Within HSE06 on r²SCAN+rVV10 geometries, polar orthorhombic (Pca21) HfO2 with Ti on 25% of the cation sites (stress-free, one quasi-random Hf24Ti8O64 cell, uniform polarization reversal through the tetragonal structure) (remark: not checked against measurements; the tetragonal structure is no minimum here, so the path may pass by others) is found to have an activation barrier for ferroelectric switching of 32.6 meV per formula unit. Within r2SCAN, wurtzite-phase Ga<sub>0.75</sub>Sc<sub>0.25</sub>N in which 4.17% vacancies on the cation sublattice are compensated by 4.17% vacancies on the nitrogen sublattice (stress-free, one quasi-random Ga34Sc12N46 cell, lowest unconstrained path found for polarization reversal in 48 formula units) (remark: not checked against measurements) is found to have an activation barrier for ferroelectric switching of 93.0 meV per formula unit. Within PBEsol, Y-doped wurtzite GaN with Y on 33.3% of cation sites (stress-free, one quasi-random Ga32Y16N48 cell, uniform polarization reversal through the layered hexagonal structure) (remark: not checked against measurements) is found to have an activation barrier for ferroelectric switching of 225.6 meV per formula unit and an energy of the switched state relative to the initial state, with the dopant sites unchanged of 0.3 meV per formula unit. Within r²SCAN+rVV10, polar orthorhombic (Pca21) ZrO2 with Ga on 6.25% of the cation sites, Sc on 6.25% of the cation sites and compensating vacancies on 3.12% of the O sites (stress-free, one quasi-random Zr28Ga2Sc2O62 cell, lowest unconstrained path found for polarization reversal in 32 formula units) (remark: not checked against measurements; the polar phase is strongly distorted) is found to have an activation barrier for ferroelectric switching of 43.8 meV per formula unit. La-doped wurtzite AlN with La on 16.7% of cation sites ((0001) film at -3% biaxial strain, one quasi-random Al40La8N48 cell, lowest unconstrained path found for polarization reversal in 48 formula units) was studied in LDA (remark: not checked against measurements), where its activation barrier for ferroelectric switching equals 53.9 meV per formula unit. polar orthorhombic (Pca21) ZrO<sub>2</sub> with Te on 12.5% of the cation sites (stress-free, one quasi-random Zr28Te4O64 cell, uniform polarization reversal with oxygen crossing the cation planes, through Pbcm) was studied in HSE06 on r²SCAN+rVV10 geometries (remark: not checked against measurements), where its activation barrier for ferroelectric switching equals 173.7 meV per formula unit. polar orthorhombic HfO<sub>2</sub> (space group 29) with cation-site Al at 6.25% and compensating O vacancies on 1.56% of the O sublattice ((111) film at -2% biaxial strain, one quasi-random Hf30Al2O63 cell, uniform polarization reversal with the polar and spacer layers swapping roles) was studied in LDA (remark: not checked against measurements; the polar phase is strongly distorted; the saddle didn't fully converge), where its activation barrier for ferroelectric switching equals 31.3 meV per formula unit. Within LDA, wurtzite GaN with Sc on 16.7% of the cation sites ((0001) film at +1% biaxial strain, one quasi-random Ga40Sc8N48 cell, lowest unconstrained path found for polarization reversal in 48 formula units) (remark: not checked against measurements) is found to have an activation barrier for ferroelectric switching of 98.4 meV per formula unit. wurtzite ZnO with Mg on 50% of the cation sites ((0001) film at -3% biaxial strain, one quasi-random Zn24Mg24O48 cell, lowest unconstrained path found for polarization reversal in 48 formula units) was studied in r²SCAN+rVV10 (remark: not checked against measurements), where its activation barrier for ferroelectric switching equals 68.7 meV per formula unit. Within r²SCAN+rVV10, polar orthorhombic Hf<sub>0.5</sub>Zr<sub>0.5</sub>O<sub>2</sub> (space group Pca2_1) with 3.12% of the cations replaced by In and 3.12% by Ta (stress-free, one quasi-random Hf15Zr15InTaO64 cell, uniform polarization reversal through the tetragonal structure) (remark: not checked against measurements) is found to have an activation barrier for ferroelectric switching of 61.4 meV per formula unit, an energy of the switched state relative to the initial state, with the dopant sites unchanged of -0.2 meV per formula unit and a P<sub>s</sub> along c (ΔP/2) of 53.6 μC cm⁻². polar orthorhombic HfO<sub>2</sub> (space group Pca2_1) with 6.25% of the cations replaced by In and 6.25% by Ta (stress-free, one quasi-random Hf28In2Ta2O64 cell, uniform polarization reversal through the tetragonal structure) was studied in r²SCAN+rVV10 (remark: not checked against measurements), where its activation barrier for ferroelectric switching equals 81.6 meV per formula unit, its energy of the switched state relative to the initial state, with the dopant sites unchanged equals -1.7 meV per formula unit and its P<sub>s</sub> along c (ΔP/2) equals 53.8 μC cm⁻². Ga-doped wurtzite Al<sub>0.67</sub>Sc<sub>0.33</sub>N with Ga on 16.7% of cation sites ((0001) film at +3% biaxial strain, one quasi-random Al24Sc16Ga8N48 cell, uniform polarization reversal through the layered hexagonal structure) was studied in r2SCAN (remark: not checked against measurements), where its activation barrier for ferroelectric switching equals 116.7 meV per formula unit and its energy of the switched state relative to the initial state, with the dopant sites unchanged equals 2.8 meV per formula unit. Within r²SCAN+rVV10, wurtzite AlN with Hf on 6.25% of the cation sites and compensating vacancies on 2.08% of the cation sites (stress-free, one quasi-random Al44Hf3N48 cell, uniform polarization reversal through the layered hexagonal structure) (remark: not checked against measurements) is found to have an activation barrier for ferroelectric switching of 177.8 meV per formula unit, an energy of the switched state relative to the initial state, with the dopant sites unchanged of 2.5 meV per formula unit and a P<sub>s</sub> along c (ΔP/2) of 128.2 μC cm⁻². Within r²SCAN+rVV10, Sc-doped wurtzite GaN with Sc on 50% of cation sites ((0001) film at -1% biaxial strain, one quasi-random Ga24Sc24N48 cell, lowest unconstrained path found for polarization reversal in 48 formula units) (remark: not checked against measurements) is found to have an activation barrier for ferroelectric switching of 74.1 meV per formula unit. Within PBEsol, cation-deficient wurtzite Al<sub>0.75</sub>Sc<sub>0.25</sub>N with 2.08% of cation sites vacant to compensate Ge on 6.25% of cation sites (stress-free, one quasi-random Al32Sc12Ge3N48 cell, uniform polarization reversal through the layered hexagonal structure) (remark: not checked against measurements) is found to have an activation barrier for ferroelectric switching of 103.7 meV per formula unit, an energy of the switched state relative to the initial state, with the dopant sites unchanged of 4.1 meV per formula unit and a P<sub>s</sub> along c (ΔP/2) of 115.1 μC cm⁻². w-GaN with 41.7% Sc on the cation sublattice, ordered as complete columns parallel to c (stress-free, Ga28Sc20N48 cell, uniform polarization reversal through the layered hexagonal structure) was studied in PBEsol (remark: not checked against measurements), where its activation barrier for ferroelectric switching equals 127.7 meV per formula unit and its energy of the switched state relative to the initial state, with the dopant sites unchanged equals -0.1 meV per formula unit. B-doped wurtzite GaN with B on 4.17% of cation sites ((0001) film at +2% biaxial strain, one quasi-random Ga46B2N48 cell, lowest unconstrained path found for polarization reversal in 48 formula units) was studied in r2SCAN (remark: not checked against measurements), where its activation barrier for ferroelectric switching equals 100.1 meV per formula unit. Within LDA, HfO<sub>2</sub> (polar orthorhombic, Pca2_1) co-doped with Gd on 6.25% and Si on 3.12% of cation sites, with charge-compensating vacancies on 1.56% of the O sublattice (stress-free, one quasi-random Hf29Gd2SiO63 cell, uniform polarization reversal with oxygen crossing the cation planes, through Pbcm) (remark: not checked against measurements) is found to have an activation barrier for ferroelectric switching of 139.0 meV per formula unit, an energy of the switched state relative to the initial state, with the dopant sites unchanged of 11.7 meV per formula unit and a P<sub>s</sub> along c (ΔP/2) of 70.3 μC cm⁻². Within PBEsol, polar orthorhombic (Pca21) Hf<sub>0.5</sub>Zr<sub>0.5</sub>O<sub>2</sub> with Ce on 6.25% of the cation sites ((001) film at +2% biaxial strain, one quasi-random Hf15Zr15Ce2O64 cell, uniform polarization reversal with oxygen crossing the cation planes, through Pbcm) (remark: not checked against measurements) is found to have an activation barrier for ferroelectric switching of 154.7 meV per formula unit, an energy of the switched state relative to the initial state, with the dopant sites unchanged of 0.1 meV per formula unit and a P<sub>s</sub> along c (ΔP/2) of 71.4 μC cm⁻². Within r2SCAN, Mg and Hf co-doped wurtzite AlN (16.7% and 16.7% of cation sites, respectively) (stress-free, one quasi-random Al32Mg8Hf8N48 cell, uniform polarization reversal through the layered hexagonal structure) (remark: not checked against measurements) is found to have an activation barrier for ferroelectric switching of 109.3 meV per formula unit, an energy of the switched state relative to the initial state, with the dopant sites unchanged of -5.8 meV per formula unit and a P<sub>s</sub> along c (ΔP/2) of 116.7 μC cm⁻². Within PBEsol, polar orthorhombic (Pca21) ZrO2 ((111) film at +1% biaxial strain, uniform polarization reversal with oxygen crossing the cation planes, through Pbcm) (remark: not checked against measurements) is found to have an activation barrier for ferroelectric switching of 145.4 meV per formula unit and a P<sub>s</sub> along c (ΔP/2) of 67.8 μC cm⁻². polar orthorhombic (Pca21) Hf<sub>0.5</sub>Zr<sub>0.5</sub>O<sub>2</sub> with Ge on 6.25% of the cation sites ((111) film at +1% biaxial strain, one quasi-random Hf15Zr15Ge2O64 cell, uniform polarization reversal with the polar and spacer layers swapping roles) was studied in PBEsol (remark: not checked against measurements; another path to the same state is lower), where its activation barrier for ferroelectric switching equals 46.2 meV per formula unit. Gd-doped wurtzite Al<sub>0.75</sub>Sc<sub>0.25</sub>N with Gd on 2.08% of cation sites (stress-free, one quasi-random Al35Sc12GdN48 cell, uniform polarization reversal through the layered hexagonal structure) was studied in r²SCAN+rVV10 (remark: not checked against measurements), where its activation barrier for ferroelectric switching equals 128.0 meV per formula unit and its energy of the switched state relative to the initial state, with the dopant sites unchanged equals 9.6 meV per formula unit. polar orthorhombic ZrO<sub>2</sub> (space group 29) with cation-site Gd at 6.25% and compensating O vacancies on 1.56% of the O sublattice ((111) film at +2% biaxial strain, one quasi-random Zr30Gd2O63 cell, lowest unconstrained path found for polarization reversal in 32 formula units) was studied in LDA (remark: not checked against measurements), where its activation barrier for ferroelectric switching equals 2.7 meV per formula unit. wurtzite-type AlN substituted with zinc on 12.5% of the cation sites and compensating nitrogen vacancies on 4.17% of the nitrogen sites (stress-free, one quasi-random Al42Zn6N46 cell, uniform polarization reversal through the layered hexagonal structure) was studied in r2SCAN (remark: not checked against measurements), where its activation barrier for ferroelectric switching equals 214.6 meV per formula unit and its energy of the switched state relative to the initial state, with the dopant sites unchanged equals 20.9 meV per formula unit. Within r²SCAN+rVV10, polar orthorhombic (Pca21) ZrO2 with Sn on 12.5% of the cation sites (stress-free, one quasi-random Zr28Sn4O64 cell, uniform polarization reversal with the polar and spacer layers swapping roles) (remark: not checked against measurements; another path to the same state is lower) is found to have an activation barrier for ferroelectric switching of 58.0 meV per formula unit. wurtzite Al0.75Sc0.25N with P on 8.33% of the anion sites (stress-free, one quasi-random Al36Sc12P4N44 cell, uniform polarization reversal through the layered hexagonal structure) was studied in r2SCAN (remark: not checked against measurements), where its activation barrier for ferroelectric switching equals 225.4 meV per formula unit, its energy of the switched state relative to the initial state, with the dopant sites unchanged equals 35.5 meV per formula unit and its P<sub>s</sub> along c (ΔP/2) equals 105.4 μC cm⁻². polar orthorhombic ZrO<sub>2</sub> (space group 29) with cation-site Be at 6.25% and compensating O vacancies on 3.12% of the O sublattice (stress-free, one quasi-random Zr30Be2O62 cell, lowest unconstrained path found for polarization reversal in 32 formula units) was studied in r2SCAN (remark: not checked against measurements), where its activation barrier for ferroelectric switching equals 47.4 meV per formula unit. Gd-doped wurtzite Ga<sub>0.75</sub>Sc<sub>0.25</sub>N with Gd on 2.08% of cation sites (stress-free, one quasi-random Ga35Sc12GdN48 cell, lowest unconstrained path found for polarization reversal in 48 formula units) was studied in r²SCAN+rVV10 (remark: not checked against measurements), where its activation barrier for ferroelectric switching equals 93.6 meV per formula unit. Within LDA, polar orthorhombic (Pca21) Hf0.5Zr0.5O2 with Gd on 3.12% of the cation sites and Ta on 3.12% of the cation sites (stress-free, one quasi-random Hf15Zr15GdTaO64 cell, uniform polarization reversal through the tetragonal structure) (remark: not checked against measurements) is found to have an activation barrier for ferroelectric switching of 51.8 meV per formula unit, an energy of the switched state relative to the initial state, with the dopant sites unchanged of -1.6 meV per formula unit and a P<sub>s</sub> along c (ΔP/2) of 56.3 μC cm⁻². wurtzite AlN with B on 25% of the cation sites, with the dopants confined to every second basal plane (stress-free, Al36B12N48 cell, uniform polarization reversal through the layered hexagonal structure) was studied in r2SCAN (remark: not checked against measurements), where its activation barrier for ferroelectric switching equals 353.0 meV per formula unit and its energy of the switched state relative to the initial state, with the dopant sites unchanged equals 0.0 meV per formula unit. polar orthorhombic (Pca21) Hf0.5Zr0.5O2 with Ge on 6.25% of the cation sites (stress-free, one quasi-random Hf15Zr15Ge2O64 cell, uniform polarization reversal with oxygen crossing the cation planes, through Pbcm) was studied in r²SCAN+rVV10 (remark: not checked against measurements), where its activation barrier for ferroelectric switching equals 158.5 meV per formula unit, its energy of the switched state relative to the initial state, with the dopant sites unchanged equals 0.7 meV per formula unit and its P<sub>s</sub> along c (ΔP/2) equals 77.2 μC cm⁻².